Task: estimate the r²SCAN ΔSCF on r²SCAN+rVV10 geometries result for a C atom (bonded to H and 2 C, and to Ru of the surface; one of 4 alike) of intact adsorbed CpH on bare Ru(0001) (coverage 0.99 per nm²) (remark: its lab check passed, but had no case like this).
Answer: C 1s binding energy (referenced to the Fermi level, calibrated to one measured line) 283.99 eV

Task: estimate the PBEsol ΔSCF on r²SCAN+rVV10 geometries result for a C atom (in C2H5; bonded to 2 H and C, and to 2 Cu of the surface) of the adsorbed product of the step ZnEt* → Zn* + Et* (earlier: ZnEt2 dissociates at its bond to Et) on clean Cu(111) (at a coverage of 1.14/nm²) (remark: its lab check passed, but had no case like this; the product may have lower forms).
Answer: C 1s binding energy (referenced to the Fermi level, calibrated to one measured line) 283.65 eV

Q: What does PBEsol ΔSCF on r²SCAN+rVV10 geometries give for a C atom (bonded to 3 H and N; one of 8 alike) of intact adsorbed Hf(NMe2)4 on AlN(10-10), with one OH on each top Al and one H on each top N (coverage 1.08 per nm²) (remark: its lab check passed, but had no case like this; the surface is metastable, as it has a lower form; at best metastable, as a reacted form is lower)?
A: The C 1s binding energy (referenced to the vacuum level of the adsorbate-free surface, calibrated to one measured line) is 289.89 eV.

Q: What does HSE06 ΔSCF on r²SCAN+rVV10 geometries give for a C atom (in C5H5Mn; bonded to H, 2 C and Mn; one of 5 alike) of the adsorbed product of the step O-H* + MnCp2 → O-Mn(C5H5)* + CpH on (101)-oriented α-cristobalite SiO$_2$ with a single-silanol surface concentration of 4.9 × 10¹⁴ cm⁻² (at a coverage of 0.61/nm²) (remark: its lab check passed, but had no case like this; the product may have lower forms)?
A: The C 1s binding energy (referenced to the vacuum level of the adsorbate-free surface, calibrated to one measured line) is 289.76 eV.

Task: estimate the r²SCAN ΔSCF on r²SCAN+rVV10 geometries result for a C atom (bonded to N and 3 C) of intact adsorbed tBuNH2 on amorphous HfO$_2$ with 6.7 OH groups/nm² (at a coverage of 0.84/nm²) (remark: its lab check passed, but had no case like this; one small patch, and a learned potential made the glass).
Answer: C 1s binding energy (referenced to the vacuum level of the adsorbate-free surface, calibrated to one measured line) 291.02 eV

Task: estimate the RPBE ΔSCF on r²SCAN+rVV10 geometries result for a C atom (in C2H6Al; bonded to 3 H and Al, and to Pd of the surface) of the adsorbed product of the step AlMe3 → AlMe2* + Me* on clean Pd(111) (at a coverage of 0.95/nm²) (remark: its lab check passed, but had no case like this; the product may have lower forms).
Answer: C 1s binding energy (referenced to the Fermi level, calibrated to one measured line) 283.45 eV

Task: estimate the r²SCAN ΔSCF on r²SCAN+rVV10 geometries result for a C atom (bonded to H, N and C; one of 2 alike) of intact adsorbed pyridine on amorphous Si$_3$N$_4$ with surface densities of 4.3 F per nm² and 4.3 NH per nm² (at a coverage of 0.86/nm²) (remark: its lab check passed, but had no case like this; one small patch, and a learned potential made the glass; the surface is metastable, as it has a lower form; less sure, as electrons probably drifted into a level that the hole pulls down).
Answer: C 1s binding energy (referenced to the vacuum level of the adsorbate-free surface, calibrated to one measured line) 291.82 eV

Q: What does HSE06 ΔSCF on r²SCAN+rVV10 geometries give for a C atom (in C6H16HfN2; bonded to 2 H, N and C; one of 2 alike) of the adsorbed product of the step O-H* + O-Hf(NEtMe)3* → (O)2Hf(NEtMe)2* + HNEtMe (earlier: Hf(NEtMe)4 binds at O-H and loses NEtMe as HNEtMe) on hydroxylated m-ZrO$_2$(001) at a bridging OH coverage of 7.5 nm⁻² (at a coverage of 0.93/nm²) (remark: its lab check passed, but had no case like this; the product may have lower forms)?
A: The C 1s binding energy (referenced to the vacuum level of the adsorbate-free surface, calibrated to one measured line) is 290.41 eV.

Q: What does RPBE ΔSCF on r²SCAN+rVV10 geometries give for a C atom (in C3H7O; bonded to 3 H and C; one of 2 alike) of reacted iPrOH (split into C3H7O (on Ta) and H (on Ta)) on clean Ta(110) (at a coverage of 0.81/nm²) (remark: other products may be lower)?
A: The C 1s binding energy (referenced to the Fermi level, calibrated to one measured line) is 284.89 eV.

Task: estimate the r²SCAN ΔSCF on r²SCAN+rVV10 geometries result for a C atom (in C6H18HfN3; bonded to 3 H and N; C-N 1.45 Å; one of 2 alike) of the adsorbed product of the step Hf(NMe2)3* → Hf(NMe2)2* + NMe2* (earlier: Hf(NMe2)4 dissociates at its bond to NMe2) on p(2×2) asymmetric-dimer reconstruction of clean Ge(100) (at a coverage of 0.78/nm²) (remark: its lab check passed, but had no case like this; the product may have lower forms).
Answer: C 1s binding energy (referenced to the vacuum level of the adsorbate-free surface, calibrated to one measured line) 290.50 eV

Task: estimate the r²SCAN ΔSCF on r²SCAN+rVV10 geometries result for a C atom (in C2H5O; bonded to 3 H and C) of reacted EtOH (split into C2H5O (on Y) and H (on O)) on Y$_2$O$_3$(111) (bixbyite, clean surface) (at a coverage of 0.52/nm²) (remark: its lab check passed, but had no case like this; other products may be lower).
Answer: C 1s binding energy (referenced to the vacuum level of the adsorbate-free surface, calibrated to one measured line) 290.19 eV

Q: What does PBEsol ΔSCF on r²SCAN+rVV10 geometries give for a C atom (bonded to 2 H and 2 C; C-C 1.52 Å) of intact adsorbed BuSH on clean W(110) (at a coverage of 0.88/nm²) (remark: its lab check passed, but had no case like this; at best metastable, as a reacted form is lower; the hole is probably overscreened in this small cell; a charge-transfer final state, so the main line may lie higher)?
A: The C 1s binding energy (referenced to the Fermi level, calibrated to one measured line) is 285.03 eV.

Task: estimate the PBEsol ΔSCF on r²SCAN+rVV10 geometries result for a C atom (bonded to 3 C and Hf; one of 2 alike) of intact adsorbed Hf(MeCp)2Me(OMe) on clean Mo(110) (at a coverage of 0.65/nm²) (remark: its lab check passed, but had no case like this; partly dissociated, with a bond stretched by over 18%; at best metastable, as a reacted form is lower).
Answer: C 1s binding energy (referenced to the Fermi level, calibrated to one measured line) 285.10 eV

Task: estimate the HSE06 ΔSCF on r²SCAN+rVV10 geometries result for a surface C atom (bonded to 3 Si, and to C of the adsorbate; level with the adsorbate-free surface's top heavy atom) beside reacted acetic acid (split into C2H3O2 (on C and Si) and H (on C)) on bare 4H-SiC(11-20) (coverage 0.93 per nm²) (remark: other products may be lower).
Answer: C 1s binding energy (referenced to the vacuum level of the adsorbate-free surface, calibrated to one measured line) 289.17 eV and carbon 1s core-electron binding energy shift (ΔCEBE) from the same level in the substrate 1.28 eV

Q: What does r²SCAN ΔSCF on r²SCAN+rVV10 geometries give for a C atom (in C5HF6O2; bonded to 3 F and C; one of 2 alike) of reacted hexafluoroacetylacetone (enol) (split into C5HF6O2 (on Mg) and H (on O)) on bare MgO(100) (coverage 0.71 per nm²) (remark: its lab check passed, but had no case like this; other products may be lower; less sure, as electrons probably drifted into a level that the hole pulls down)?
A: The C 1s binding energy (referenced to the vacuum level of the adsorbate-free surface, calibrated to one measured line) is 297.18 eV.

Q: What does RPBE ΔSCF on r²SCAN+rVV10 geometries give for a C atom (bonded to 3 H and Si) of intact adsorbed SiMeCl3 on clean Rh(111) (at a coverage of 1.01/nm²) (remark: its lab check passed, but had no case like this; at best metastable, as a reacted form is lower)?
A: The C 1s binding energy (referenced to the Fermi level, calibrated to one measured line) is 284.59 eV.